DFT results

ordered In0.8Ga0.2P0.8Sb0.2(010) surface [Imm2, No. 44], 6.3 Å thick layer by PET-OMat-S+D3(BJ) (machine-learned potential) => γ_surf 0.75 J/m2
LuAgTe2(11-20) surface [P-3m1, No. 164], 10.6 Å thick layer by r2SCAN meta-GGA => γ_surf 0.56 J/m2
ordered In0.25Ga0.25Al0.5P0.5Sb0.5(010) surface [Cm, No. 8], 6.2 Å thick layer by r2SCAN meta-GGA => γ_surf 0.55 J/m2
CaRhSb2 [P4/nmm], (101) surface, 7.9 Å film by HSE06 hybrid DFT (remark: doubtful: it includes the strain energy of another functional's geometry) => γ_surf 0.52 J/m2
TiNiCuAl(110) surface [F-43m, No. 216], 6.2 Å thick layer by HSE06 hybrid DFT (remark: doubtful: it includes the strain energy of another functional's geometry) => γ_surf 2.02 J/m2
YRuSi(100) surface [P4/nmm, No. 129], 10.4 Å thick layer by r2SCAN meta-GGA => γ_surf 1.81 J/m2
Na6MgSn2(001) surface [C2/m, No. 12], 9.2 Å thick layer by GGA-PBEsol => γ_surf 0.25 J/m2
BaCuPS4(100) surface [I-4, No. 82], 13.5 Å thick layer by r²SCAN+SOC (remark: doubtful: it includes the strain energy of another functional's geometry) => γ_surf 0.14 J/m2
BeTlBr3(001) surface [C2/m, No. 12], 5.4 Å thick layer by PET-MAD-S 1.6 (machine-learned potential) => γ_surf 0.05 J/m2
yttrium(III) selenide(10-11) surface [R-3c, No. 167], 5.9 Å thick layer by r2SCAN meta-GGA => γ_surf 0.62 J/m2
TaTi2O6(001) surface [P42/mnm, No. 136], 4.5 Å thick layer by HSE06 hybrid DFT (remark: doubtful: it includes the strain energy of another functional's geometry) => γ_surf 1.60 J/m2
BaZnIn4(110) surface [Cmcm, No. 63], 4.5 Å thick layer by DFT-LDA (remark: doubtful: it includes the strain energy of another functional's geometry) => γ_surf 0.82 J/m2